Calculations on trigonal IrAl6Si2 (P31m) with WC (remark: doubtful) yield a near-Fermi-level density of states (DOS, window half-width ≈ 0.4 eV) of 0.271 states/eV per atom.
With GGA-PBEsol, we obtain for orthorhombic Hf2CrN3 (Immm) a mean atomic volume of 10.6 A^3/atom.
Calculations on a (100)-oriented film of LaRhPdSbAs (slab thickness of about 9 Å, indexed in the ordered cell, Rh atoms nearest the surface replaced with Ir) with GGA-PBEsol yield a WF of 4.15 eV.
With GGA-PBEsol, we obtain for the (100) surface plane of monoclinic Fe4ZnGa (C2/m) (film thickness 10.5 Å) a WF of 4.10 eV.
Calculations on neutral V_Si (5-fold site) in triclinic Ca3Au8Si3 (P-1) (periodic cell with 28 atoms) with vdW-DF-C09 yield a near-Fermi-level density of states (DOS, window half-width ≈ 0.4 eV) of 0.341 states/eV per atom.
Calculations on tetragonal Rb5AuO2Te (P4/mmm) with r²SCAN yield a K_0 of 22 GPa.
With rev-vdW-DF2, we obtain for neutral V_Ca (13-fold site) in tetragonal SrCa3Zn2 (P4mm) (supercell size: 24 atoms, reference: pure elements) (remark: doubtful: it includes the strain energy of another functional's geometry) a defect formation energy of 1.74 eV.
With vdW-DF2, we obtain for a (100)-oriented film of Ta4Mo (approx. thickness: 11 Å, orientation: {210} (parent cubic basis), substitution: Zr for outermost Ta) a WF of 3.91 eV.
Calculations on neutral V_Ag in trigonal CoAg3C6N6 (P-31m) (supercell size: 32 atoms, reference: pure elements) with HSE (remark: doubtful: it includes the strain energy of another functional's geometry) yield a defect formation energy of 2.66 eV.
With OFR2, we obtain for Cd substituting for Al in B2 CoAl (Pm-3m) (1 in 16) (remark: doubtful: it includes the strain energy of another functional's geometry) a ΔE_sub of 2.60 eV.
Calculations on a (100)-oriented film of Fe5Rh (thickness ≈ 13 Å, Os substituted for the outermost Fe) with TM yield a near-Fermi-level density of states (DOS, window half-width ≈ 0.2 eV) of 0.989 states/eV per atom, a spin polarization near the Fermi level of 3.76 % and a largest on-site spin moment of 2.618 μ_B.
With HSE, we obtain for trigonal CaCu2As2 (P-3m1) a theoretical band gap of 0.00 eV.
Calculations on C_N in cubic Sr4CaB3N6 (Im-3m) (1 out of 12) with GGA-PBEsol yield a near-Fermi-level density of states (DOS, window half-width ≈ 0.4 eV) of 0.321 states/eV per atom.
Calculations on a (100) film of Ir8Rh (about 8 Å thick ({110} on the underlying cubic axes)) with PBEsol+DMFT yield a largest long-lived d-shell local moment in the paramagnetic state of 0.094 μ_B, a max. instantaneous d moment of 1.280 μ_B and a quasiparticle mass enhancement of 1.019.
With HSE12s, we obtain for Al_Si (site 4 of 4) in trigonal HfSi2C3 (P3m1) (doped with 25% aluminum) a theoretical highest occupied to lowest unoccupied eigenvalue gap of 0.000 eV.
With GGA-PBEsol, we obtain for the (11-20) surface plane of rhombohedral Fe3Ga2 (R-3m) (film thickness 6.1 Å) a surface energy per unit area of 2.05 J m⁻².
Calculations on trigonal CdSb2 (P-3m1) with PET-MAD-S 1.6 (machine-learned potential) (remark: without LO-TO splitting) yield a top zone-centre optical mode of 144 1/cm.
With HSE, we obtain for Ga_Al in hexagonal Zr3RhCu2Al3 (P-62m) (doped with 11.1% gallium) a near-Fermi-level density of states (DOS, window half-width ≈ 0.4 eV) of 0.563 states/eV per atom.
With HLE16, we obtain for HgZnSe2 (I-42d) a harmonic average of the effective mass of holes over crystal directions of 0.336 mₑ.
With r2SCAN+rVV10, we obtain for N_O (site 2 of 3) in monoclinic Sn5O6 (P2_1/c) (1 out of 24) a theoretical largest gap near E_F of 1.442 eV and a theoretical highest occupied to lowest unoccupied eigenvalue gap of 0.000 eV.
Calculations on O_C in MAX-phase Ta2GaC (1 out of 8) with GGA-PBEsol yield a near-Fermi-level density of states (DOS, window half-width ≈ 0.4 eV) of 0.383 states/eV per atom.
Calculations on the (001) surface plane of orthorhombic BaPtAl2 (Cmcm) (film thickness 14.6 Å) with rev-vdW-DF2 (remark: doubtful: it includes the strain energy of another functional's geometry) yield a surface energy per unit area of 1.10 J m⁻².
With HSE, we obtain for neutral V_Ge (site 12 of 14) in monoclinic Ge7Si (Pm) (supercell of 64 atoms, under germanium-rich conditions) (remark: doubtful: it includes the strain energy of another functional's geometry) a defect formation energy of 3.00 eV.
With MACE-MPA-0+D3(BJ) (machine-learned potential), we obtain for orthorhombic K2SiP2 (Ibam) a formation energy from the elements of -0.52 eV/atom.